Calculations on an In atom (bonded to 2 C, and to O of the surface) of intact adsorbed InMe3 on clean amorphous Al2O3 surface (adsorbed at a surface density of 0.90 × 10¹⁴ per cm²) with PBEsol ΔSCF on r2SCAN+rVV10 geometries (remark: its lab check passed, but had no case like this; one small patch, and a learned potential made the glass; partly dissociated, with a bond stretched by over 18%; its calibration, in a metal, may not carry over; at best metastable, as a reacted form is lower) yield a core-level In 3d5/2 binding energy (from the vacuum level of the adsorbate-free surface, calibrated to one measured line) of 450.84 eV.

Calculations on the gas-phase dissociative electron attachment e⁻ + Ti(SiH3)(NMe2)3 → Ti(NMe2)3 + SiH3⁻ with B2GP-PLYP-D3(BJ)//ωB97X-D3(BJ) (remark: not checked against measurements) yield a thermochemical threshold energy at 0 K of 1.47 eV.

With G0W0@ωB97X-D3(BJ)//ωB97X-D3(BJ), we obtain for gaseous Ti(CH2Ph)Cl3 (name: (benzyl)trichlorotitanium) (remark: not checked against measurements) a binding energy of occupied level 19 (counted from the highest, with levels of like energy grouped) of 23.8 eV, a binding energy of occupied level 20 (counted from the highest, with levels of like energy grouped) of 24.4 eV, a binding energy of occupied level 21 (counted from the highest, with levels of like energy grouped) of 24.5 eV and a binding energy of occupied level 22 (counted from the highest, with levels of like energy grouped) of 26.8 eV.

With LAK on r2SCAN geometries, we obtain for an H atom (neighbours Ga at 1.78 Å (which has 4 O), In at 1.95 Å (4 O); nearest O at 2.36 and 2.39 Å) at interstitial H (charge -1; as H on metal; nearest metals Ga at 1.8 Å, In at 2.0 Å, In at 2.7 Å, Ga at 3.2 Å and In at 3.4 Å) in amorphous indium-gallium oxide (1:2 In:Ga) (remark: such values missed their lab check, which had only other elements; a learned potential made the glass; usually not the lowest form at this charge) a quadrupole coupling C_Q of ²H of -0.037 MHz and a field-gradient asymmetry η of 0.89.

With rev-vdW-DF2, we obtain for HI adsorbed on Si-terminated NbSi2(10-12) precovered with 5.2 I per nm² (1.53 nm² cell) a shortest bond from adsorbate I to surface Si of 3.11 Å and a I-H bond length within the adsorbate of 1.71 Å.

Calculations on the reaction Al(N(CH3)2)2(EtCp)* → Al(N(CH3)2)2* + (EtCp)* on Al-terminated Ni2Al3(10-11) with harmonic transition-state theory on optB88-vdW//rev-vdW-DF2 (remark: the same calculation in rev-vdW-DF2 missed its lab check on barriers; an adsorbate's ring lies on the surface, and has nearly left its metal) yield a log10 of the forward rate constant in s⁻¹ (200 °C) of 7.1, a log10 of the forward rate constant in s⁻¹ (300 °C) of 8.2 and a log10 of the forward rate constant in s⁻¹ (400 °C) of 9.0.

Calculations on the short-circuited TiN(111)/wz-AlN(0001)/TiN(111) heterostructure with each electrode terminated by its Ti plane (8 cation planes thick, rock-salt TiN strained to fit the film, abrupt single-domain model, with 2/3 N added for each outermost cation at its top interface, polarized away from the top interface, at the interface that the polarization points toward) with r2SCAN+rVV10 (remark: not checked against measurements; an electrode reconstructed; the film reconstructed here) yield an areal density of contacts from the film's Al to the electrode's Ti of 36.0 per nm², a shortest length of contacts from the film's Al to the electrode's Ti of 2.86 Å and a mean length of contacts from the film's Al to the electrode's Ti of 2.88 Å.

Calculations on interstitial H near the interface of Si3N4 on GaN(1-100) (5.8 Å into the GaN from interface 2, bonded to 1 Ga + 1 N at charge +1, bonded to 3 Ga at charge -1, Fermi level at the VBM of GaN, against H2 molecules) with HISS (remark: one site in one model; not checked against measurements) yield a formation energy (charge +1) of -1.04 eV and a formation energy (charge -1) of 5.49 eV.

With optB88-vdW//rev-vdW-DF2, we obtain for adsorbed (CH3)3CNH2 → adsorbed CH3C(CH2)(CH3)NH2 + adsorbed H on Ir(111) bearing 2.5 Me-amd ligands per nm² (1.61 nm² cell, Me-amd: N,N'-dimethylacetamidinate) (remark: the same calculation in rev-vdW-DF2 missed its lab check on clean surfaces' barriers) an activation barrier from the adsorbed reactant of 0.91 eV.

With PBE0-D3(BJ)//ωB97X-D3(BJ), we obtain for the gas-phase dissociative electron attachment e⁻ + Nb(O)H(OiPr)2 → NbO(OiPr)2 + H⁻ (remark: not checked against measurements) a thermochemical threshold energy at 0 K of 2.46 eV.

With PBEsol on r2SCAN geometries, we obtain for vanadium interstitial migration in TiN (space group Fm-3m) (remark: not checked against measurements) a migration barrier (in all three dimensions) of 0.32 eV and a solution energy at the highest saddle (against bulk V) of 8.26 eV.

With HSE06 on r2SCAN geometries, we obtain for a Ga atom (with a share of the trapped electrons; neighbours O at 1.94, 1.98 and 2.00 Å; nearest metal Zn at 2.49 Å; 4.29 Å from the defect) at interstitial H (charge -1; as a hydroxyl; nearest metals Zn at 2.4 Å, Zn at 2.5 Å, Zn at 2.6 Å, Zn at 2.7 Å and In at 2.8 Å) in amorphous In-Ga-Zn oxide (In:Ga:Zn = 1:1:2) (remark: such values missed their lab check; a learned potential made the glass; it may ionize in a larger cell; metals trap two of the electrons, and in HSE06 such forms are almost never as stable as charge +1) a quadrupole coupling C_Q of ⁷¹Ga of -25.3 MHz and a field-gradient asymmetry η of 0.05.

With PBEsol on HSE06 geometries, we obtain for substitutional Y on the Zr site in baddeleyite (ZrO2) (q = 0, S = 1/2, approximately C1 symmetry) (remark: a lower, rearranged state exists) a net spin on all the O atoms of 1.05 electrons, a net spin on all the Y atoms of -0.01 electrons and a net spin on all the Zr atoms of -0.05 electrons.

With HSE06 (relaxed in HSE06) + transition-state theory with r2SCAN prefactors, we obtain for interstitial H in amorphous In2O3 (in cells of 150 atoms) (mean over sites) (remark: a learned potential made the glass; not checked against measurements; in r2SCAN it would probably ionise first at most sites; a larger cell would probably lower r2SCAN's barrier at most sites) a log10 of the lowest-barrier hop's rate per second (charge -1, H moves among the metals, at 100 °C) of 2.3, a log10 of the lowest-barrier hop's rate per second (charge -1, H moves among the metals, at 250 °C) of 5.4 and a log10 of the lowest-barrier hop's rate per second (charge -1, H moves among the metals, at 400 °C) of 7.2.

Calculations on an O atom (bonded to 3 In and 1 Zn at 1.92 to 2.44 Å) in In-Ga-Zn oxide (amorphous, 3:2:1 metal atomic ratio) (defect-free, melt-quenched sample 4) with r2SCAN with semicore states (remark: such values missed their lab check; a learned potential made the glass) yield a quadrupole coupling C_Q of ¹⁷O of -2.58 MHz.

Calculations on a N–Ge defect pair (N_O–Ge_Y) in C-type Y2O3 (global-minimum configuration found for each charge state) with HSE (remark: the supercell may bias an open shell's anisotropy; not checked against measurements) yield a transition level above the valence band top at a hydrostatic volume change of -1.5% (+1/0) of 2.082 eV, a transition level above the valence band top at a hydrostatic volume change of +1.5% (+1/0) of 2.114 eV, a transition level above the valence band top at -2% biaxial strain in the (001) plane in the most favourable orientation (+1/0) of 2.093 eV, a transition level above the valence band top at +2% biaxial strain in the (001) plane in the most favourable orientation (+1/0) of 2.043 eV, a transition level above the valence band top at -1% strain under uniaxial stress along [110] in the most favourable orientation (+1/0) of 2.109 eV and a transition level above the valence band top at +1% strain under uniaxial stress along [110] in the most favourable orientation (+1/0) of 2.081 eV.

Calculations on the vapor-phase conversion of HfHF3 and SiH4 into HfH2F2 and SiH3F by exchange of ligands with ωB97M-V//ωB97X-D3(BJ) (remark: not checked against measurements; the saddle lies below the separated products) yield an activation enthalpy at 298 K (from separated reactants, singlet path) of 94.9 kJ/mol.

With r2SCAN ΔSCF on r2SCAN+rVV10 geometries, we obtain for a surface Al atom (bonded to H and 3 N; 0.1 Å below the adsorbate-free surface's top heavy atom) beside intact adsorbed SiH2I2 on bare AlN(10-10) surface (adsorbed at a surface density of 1.08 × 10¹⁴ per cm²) (remark: its lab check passed, but had no case like this; its calibration, in a metal, may not carry over; at best metastable, as a reacted form is lower) a core-level Al 2p3/2 binding energy (from the vacuum level of the adsorbate-free surface, calibrated to one measured line) of 78.55 eV.

Calculations on SiH3(NMe2) adsorbed on β-Si3N4(0001) with 6.0 Si-H and 6.0 NH per nm² (coverage 0.67 per nm², intact) with rev-vdW-DF2//r2SCAN+rVV10 (remark: not checked against measurements) yield an adsorption energy (negative if bound) of -0.47 eV.

With r²SCAN, we obtain for vacancy-mediated Mg diffusion in HfB2 (space group P6/mmm) (on the Hf sublattice, in a pair with one Hf vacancy) (remark: this method missed its lab check; may not be converged with the cell's size) an activation energy of diffusion at a fixed vacancy concentration of 6.17 eV.

With TASK on r2SCAN geometries, we obtain for AlSb (F-43m) with Be on 1.56% of the Al sites (2.7×10²⁰ cm⁻³) (periodic array of neutral dopants, at the undoped r2SCAN+rVV10 lattice, no spin-orbit coupling) (remark: not checked against measurements) a Fermi level below the valence band edge (undoped host with as many holes in jellium) of 0.115 eV.

With DD-PBE0 on HSE06 geometries, we obtain for substitutional Ir on the Ga site in beta-Ga2O3 (charge +1, spin 1/2, on the Ga site with 6 O at a mean 2.00 Å, about Cs symmetry, nucleus: Ga with 6 O at 1.91 to 2.14 Å, 3.13 Å from the atom with the most spin, mean of 2 alike) a quadrupole coupling eQVzz/h of ⁶⁹Ga of 11.2 MHz and a net spin on the atom (in its Voronoi cell) of 0.002 electrons.

Calculations on the etch step (*O)2SiF2 + HF(g) → (*O)SiF3 + *OH (HF breaking the Si-O back bond; once the site has reacted with 1 HF) on NH2-terminated α-cristobalite SiO2(101) at 4.9 NH2 nm⁻² (supercell cross-section 1.63 nm²) with HSE06-D3(BJ)//r2SCAN+rVV10 (remark: the surface is metastable, as it has a lower form) yield a calculated gap of the thin slab with its surface states (before the step) of 6.10 eV, a highest occupied level of the slab (before the step, relative to vacuum) of -6.87 eV, a lowest unoccupied level of the slab (before the step, relative to vacuum) of -0.76 eV and a calculated gap of the thin slab with its surface states (with the products adsorbed) of 6.22 eV.

Calculations on a Zn–N defect pair (Zn_Cu–N_O) in cuprite (Cu2O) (charge 0, atom: N with 3 Cu at 1.82 Å and 1 Zn at 1.83 Å, part of the defect) with PBEsol ΔSCF on r2SCAN geometries (remark: such values missed their lab check; less sure, as charge may have moved towards the hole) yield a core-level N 1s binding-energy shift (relative to N on O's site at charge -1) of 0.86 eV.